Simulation summary

We ran r2SCAN+rVV10 on Cu2PtCl6 [R-3] and found that its calculated density is 4.72 g/cm3 and its E_coh is 3.19 eV atom⁻¹. When Ca₂EuSbO₆ [R3] is calculated with r²SCAN, the calculated density is 5.41 g/cm3, the energy relative to competing phases is 34 meV/atom and the E_coh is 5.31 eV atom⁻¹. We ran r²SCAN on LaSnSi [Cmcm] and found that its calculated density is 5.86 g/cm3, its energy relative to competing phases is 65 meV/atom, its E_coh is 4.60 eV atom⁻¹ and its DOS at EF is 0.43 per eV per atom. We ran r²SCAN on CaTiN₂ [R3̄m] and found that its calculated density is 4.18 g/cm3, its energy relative to competing phases is 35 meV/atom and its E_coh is 5.69 eV atom⁻¹. When S₇O [Cc] is calculated with r2SCAN+D4, the calculated density is 2.03 g/cm3 and the energy relative to competing phases is 81 meV/atom. When AgICl₄ [C2/c] is calculated with PBE, the calculated density is 3.03 g/cm3, the energy relative to competing phases is -13 meV/atom and the E_coh is 1.93 eV atom⁻¹. When Na2AuH3 [R-3m] is calculated with PBE, the calculated density is 4.64 g/cm3, the energy relative to competing phases is 4 meV/atom and the E_coh is 2.19 eV atom⁻¹. When KCo₂Se₂ [I4/mmm] is calculated with r²SCAN, the calculated density is 5.01 g/cm3 and the E_coh is 3.68 eV atom⁻¹. When Mn₂SiO₄ [Imma] is calculated with r2SCAN+U, the calculated density is 4.45 g/cm3 and the energy relative to competing phases is 43 meV/atom. As measured, Mn2SiO4 (olivine, Pnma) has a density of 4.1545 g/cm³ (298 K, X-ray diffraction). We ran PBE on Cs₃Ca₂H₇ [I4/mmm] and found that its calculated density is 3.04 g/cm3, its energy relative to competing phases is 5 meV/atom and its E_coh is 2.18 eV atom⁻¹. We ran r²SCAN on NaLiB₂O₄ [P2₁] and found that its calculated density is 2.29 g/cm3, its energy relative to competing phases is 69 meV/atom and its E_coh is 5.73 eV atom⁻¹. We ran r2SCAN+U+rVV10 on MnTcBr₆ [P3̄1m] and found that its calculated density is 4.50 g/cm3.